Calculated properties

At the DFT (r2SCAN) level, Sr$_6$FeN$_5$ [P6$_3$/mcm] shows a Fe 3d PDOS per atom integrated over occupied states of 6.2, an occupied Fe 3d band center relative to the valence band maximum of -3.41 eV, a N 2p PDOS per atom integrated over occupied states of 4.7 and an occupied N 2p band center relative to the valence band maximum of -2.21 eV.
According to DFT (r2SCAN), BaLa$_2$VN$_4$ [Cmcm] has a V 3d PDOS per atom integrated over occupied states of 3.2, a barycentre of the filled part of the V 3d band referenced to the Fermi energy of -4.20 eV, a N 2p PDOS per atom integrated over occupied states of 4.1 and a barycentre of the filled part of the N 2p band referenced to the Fermi energy of -3.58 eV.
At the r2SCAN+rVV10 level, Mg4HgI8 [C2/m] shows a Hg 5d PDOS per atom integrated over occupied states of 10, an occupied Hg 5d band center relative to the valence band maximum of -3.97 eV, an I 5p PDOS per atom integrated over occupied states of 5.6 and an occupied I 5p band center relative to the valence band maximum of -1.96 eV.
At the DFT (r2SCAN) level, Zr$_2$GaGe [P2$_1$/m] shows a Zr 4d PDOS per atom integrated over occupied states of 3.1, a barycentre of the filled part of the Zr 4d band referenced to the Fermi energy of -1.89 eV, a Ga 4s PDOS per atom integrated over occupied states of 1.1, a barycentre of the filled part of the Ga 4s band referenced to the Fermi energy of -6.78 eV, a Ga 4p PDOS per atom integrated over occupied states of 2.3 and a barycentre of the filled part of the Ga 4p band referenced to the Fermi energy of -2.75 eV.
At the DFT (r2SCAN) level, Ti$_3$C$_2$ [C2/m] shows a Ti 3d PDOS per atom integrated over occupied states of 2.8, a barycentre of the filled part of the Ti 3d band referenced to the Fermi energy of -2.38 eV, a C 2p PDOS per atom integrated over occupied states of 3.4 and a barycentre of the filled part of the C 2p band referenced to the Fermi energy of -3.31 eV.
According to DFT (r2SCAN), Ca$_2$Ni$_4$GeP$_3$ [P$\bar{4}$m2] has a P 3p PDOS per atom integrated over occupied states of 4.1 and a barycentre of the filled part of the P 3p band referenced to the Fermi energy of -4.33 eV.
At the DFT (r2SCAN) level, Mg2AgAl3 [R-3m] shows an Ag 4d PDOS per atom integrated over occupied states of 9.7, a barycentre of the filled part of the Ag 4d band referenced to the Fermi energy of -6.31 eV, an Al 3p PDOS per atom integrated over occupied states of 2.8 and a barycentre of the filled part of the Al 3p band referenced to the Fermi energy of -3.77 eV.
According to DFT (r2SCAN), Li$_5$MgAu$_6$ [P2/m] has an Au 5d PDOS per atom integrated over occupied states of 9.8 and a barycentre of the filled part of the Au 5d band referenced to the Fermi energy of -4.57 eV.
At the DFT (r2SCAN) level, Zn3In5 [Cmmm] shows a Zn 3d PDOS per atom integrated over occupied states of 10, a barycentre of the filled part of the Zn 3d band referenced to the Fermi energy of -7.60 eV, an In 5s PDOS per atom integrated over occupied states of 1.3, a barycentre of the filled part of the In 5s band referenced to the Fermi energy of -5.01 eV, an In 5p PDOS per atom integrated over occupied states of 2.2 and a barycentre of the filled part of the In 5p band referenced to the Fermi energy of -3.72 eV.
According to DFT (r2SCAN), Zn$_4$FeSe$_5$ [Cm] has a Zn 3d PDOS per atom integrated over occupied states of 10, an occupied Zn 3d band center relative to the valence band maximum of -7.15 eV, a Fe 3d PDOS per atom integrated over occupied states of 6.4, an occupied Fe 3d band center relative to the valence band maximum of -3.03 eV, a Se 4p PDOS per atom integrated over occupied states of 5.1 and an occupied Se 4p band center relative to the valence band maximum of -3.27 eV.
At the DFT (r2SCAN) level, BaCuGe [Pnma] shows a Ba 5p PDOS per atom integrated over occupied states of 6.0, a barycentre of the filled part of the Ba 5p band referenced to the Fermi energy of -13.96 eV, a Cu 3d PDOS per atom integrated over occupied states of 9.7, a barycentre of the filled part of the Cu 3d band referenced to the Fermi energy of -3.19 eV, a Ge 4s PDOS per atom integrated over occupied states of 1.7 and a barycentre of the filled part of the Ge 4s band referenced to the Fermi energy of -8.30 eV.
According to DFT (r2SCAN), Zr$_4$CoNiAs$_2$ [Pm] has an As 4s PDOS per atom integrated over occupied states of 1.5, a barycentre of the filled part of the As 4s band referenced to the Fermi energy of -12.01 eV, an As 4p PDOS per atom integrated over occupied states of 3.8 and a barycentre of the filled part of the As 4p band referenced to the Fermi energy of -4.13 eV.
According to DFT (r2SCAN), HfFeRhGa [F$\bar{4}$3m] has a Ga 4s PDOS per atom integrated over occupied states of 1.1, a barycentre of the filled part of the Ga 4s band referenced to the Fermi energy of -7.67 eV, a Ga 4p PDOS per atom integrated over occupied states of 2.4 and a barycentre of the filled part of the Ga 4p band referenced to the Fermi energy of -3.74 eV.
According to r2SCAN+rVV10, CaGeS$_2$ [P2$_1$/m] has a Ge 4s PDOS per atom integrated over occupied states of 1.9, an occupied Ge 4s band center relative to the valence band maximum of -6.74 eV, a Ge 4p PDOS per atom integrated over occupied states of 1.8, a S 3p PDOS per atom integrated over occupied states of 4.9 and an occupied S 3p band center relative to the valence band maximum of -3.07 eV.
At the r2SCAN+rVV10 level, Sr$_8$Bi$_4$H$_2$O [I4/mmm] shows a H 1s PDOS per atom integrated over occupied states of 1.7 and an occupied H 1s band center relative to the valence band maximum of -3.87 eV.
According to r2SCAN+rVV10, Ba$_2$MgPd [R3m] has a Ba 5p PDOS per atom integrated over occupied states of 6.0, a barycentre of the filled part of the Ba 5p band referenced to the Fermi energy of -14.50 eV, a Pd 4d PDOS per atom integrated over occupied states of 9.7 and a barycentre of the filled part of the Pd 4d band referenced to the Fermi energy of -2.95 eV.